Calculated properties

Q: What does r2SCAN-D4//ωB97X-D3(BJ) give for the gas-phase oxidative addition Mo(EtCp)2 + NH3 → MoH(EtCp)2(NH2) (remark: the same calculation in ωB97M-V missed its lab check on activation energies)?
A: The ΔH‡(298 K) relative to separated reactants on the triplet surface is 132.5 kJ/mol.

Task: estimate the PBEsol ΔSCF on HSE06 geometries result for an Al atom (bonded to 4 O at 1.74 to 1.80 Å; 2.5 Å from the defect's centre; 1.6 Å into the amorphous Al2O3 from the interface at the N face (000-1) of GaN) at an N vacancy (charge +3; 0.9 Å into the GaN from the interface at the N face (000-1) of GaN) in a stack of Al₂O₃-on-GaN heterostructure with (0001) substrate orientation (remark: atoms' shifts narrowly missed their lab check; one small model of the interface; the glass has partly ordered; the frozen core made Al's shifts 12% off in test molecules).
Answer: Al 2p core-level shift (CLS) referenced to the same atom in the defect-free cell 1.25 eV, initial-state component of the Al 2p CLS vs. the same atom in the defect-free cell 1.03 eV and contribution of final-state screening to the aluminum 2p XPS shift compared with the same atom without the defect 0.22 eV

Q: What does PBEsol + harmonic transition-state theory on rescaled r2SCAN geometries and vibrations give for S diffusing interstitially in ZrSi₂ (Cmcm, No. 63) (S on the Si site with that atom kicked out in the ground state, along the fastest diffusion direction, [100], H₂S and H₂ at 1 bar each, assuming a dilute solution and no compound formation) (remark: not checked against measurements; one saddle of the network is mostly a move of host atoms, with an assumed prefactor)?
A: The log10 permeability in atoms/(m·s) at 100 °C is -38.3, the log10 permeability in atoms/(m·s) at 400 °C is -12.4 and the log10 permeability in atoms/(m·s) at 800 °C is -0.3.

Q: What does rev-vdW-DF2 with HSE06 band edges give for a Sn_Te center in rhombohedral Bi₂Te₃ (R3̄m, No. 166) (Wyckoff site 6c, coordinated by 3 Bi and 2 Te at an average distance of 3.36 Å, chemical potentials set to those of the pure elements) (remark: not checked against measurements)?
A: The E_form (E_F at midgap) is 1.18 eV and the most stable charge state with the Fermi level at midgap is -1 e.

Q: What does r2SCAN+rVV10 give for a vacuum-separated Hf₀.₅Zr₀.₅O₂ (001) slab containing 6 cation planes and constructed from the non-centrosymmetric orthorhombic structure (space group Pca2_1) (P ∥ c, Hf/Zr layer-ordered, 1×2 supercell, passivated by 2 OH⁻ on the +P face and 2 H⁺ on the −P face, 2 Dy_Hf + 1 V_O per 53 Å², dopants in the top cation layer of the +P face) (remark: not checked against measurements; includes a lasting rearrangement of the host)?
A: The E_sol(Dy) per Dy, bixbyite Dy₂O₃ absorbed, monoclinic HfO₂ expelled is -0.287 eV per Dy.

Task: estimate the harmonic transition-state theory on r2SCAN+rVV10//rev-vdW-DF2 result for the reaction Al(EtCp)(CH3)2* → Al(CH3)2* + (EtCp)* on Al/Co-terminated CoAl(110) (remark: the same calculation in rev-vdW-DF2 missed its lab check on barriers; an adsorbate's ring lies on the surface, and has nearly left its metal; the energy of spin polarization is rev-vdW-DF2's; only an estimate, as no saddle converged; the slab's lower magnetic state isn't used).
Answer: log10 of the forward rate constant in s⁻¹ at 200 °C 10.5, log10 of the forward rate constant in s⁻¹ at 300 °C 11.1 and log10 of the forward rate constant in s⁻¹ at 400 °C 11.6

Task: estimate the r2SCAN result for amorphous AlN with one added Ru atom (cell average, taking the minimum-energy configuration from each cell) (remark: not checked against measurements; a learned potential made the glass; charge or spin leaves the guest in some cells).
Answer: charge-state transition level (2+/3+) referenced to the VBM 0.06 eV

Q: What does PBEsol on r2SCAN+rVV10 geometries give for the Ru/o-HfO₂/Ru stack in short circuit ((111)-oriented Pca2_1 film, (0001)-oriented metal) (6 cation planes thick, hcp Ru strained to fit the film, abrupt single-domain model, polarization counted from cubic fluorite, with 1 O removed for each outermost cation at its top interface, polarized away from the top interface) (remark: the same calculation in HSE06 missed its lab check)?
A: The n-type Schottky barrier with polarisation pointing away from the interface is 1.62 eV, the conduction-band offset from the electrode Fermi level (P toward the interface) is 2.00 eV, the hole Schottky barrier height with polarization pointing away from the interface is 2.76 eV and the p-type Schottky barrier with polarisation pointing towards the interface is 2.37 eV.

Q: What does DD-PBE0 on HSE06 geometries give for a nearest-neighbor Y_Hf–Ti_Hf pair in ZrHfO₄ (Pc, No. 7) (polar orthorhombic phase, Hf and Zr in alternate (001) planes, charge 0, spin 1/2, about C1 symmetry, nucleus: Hf with 7 O at 2.09 to 2.21 Å, 2.13 Å from the atom with the most spin) (remark: a lower, rearranged state exists)?
A: The Voronoi spin population of the atom is -0.007 electrons.

Task: estimate the r2SCAN-D4/SMD//B3LYP-D4 result for H₃PO₄-mediated Si–O bond scission in aqueous Si(OH)₃-OSn(OH)₃ (a molecular model of tin silicate) (1 M etchant, 3 more waters treated explicitly, associative channel) (remark: this method missed its lab check; in ωB97M-V/SMD it lies below a neighboring minimum, so is no barrier from that side; includes the metal's uptake of water; the metal may hold too few waters; forms with a further bridge, which can be much lower, were left out).
Answer: TS2 free energy referenced to the free reactants (H-transfer step, T = 25 °C) -33.0 kJ/mol and ΔG‡ of TS4 (H transfer) measured from the separated reactants at 25 °C -19.8 kJ/mol

Task: estimate the LDA result for a parallel bilayer of H-WTe2 in AbA AbA stacking (site order: bottom to top, uppercase = anion) (remark: not checked against measurements).
Answer: relative energy with respect to AbA BcB stacking 85.43 meV per unit cell and vertical distance between the nearest atomic planes of adjacent layers 4.206 Å

Q: What does r2SCAN+rVV10 give for a KNbO₃(001) thin-film capacitor (polar tetragonal P4mm phase) with VN(001) electrodes at zero bias (short circuit) (17 cation planes thick, ending in KO, rock-salt VN strained to fit the film, started as one domain, polarity named as it started) (remark: not checked against measurements; the film split into two opposed domains, so its polarization and field are only means; carriers spilled into the film in r2SCAN+rVV10, so barriers and fields reflect a pinned band edge, not the interface; rough, as the potential in the film isn't linear)?
A: The electric displacement field at the center of the film is 4.9 μC cm⁻².